Calculated properties

InP (indium phosphide) (space group F-43m), 1/2[1-10](111) slip, in the shuffle set, under 2% tensile biaxial strain in the plane; LDA on r2SCAN geometries (remark: not checked against measurements); unstable stacking-fault energy, relaxed only along the normal 984 mJ/m²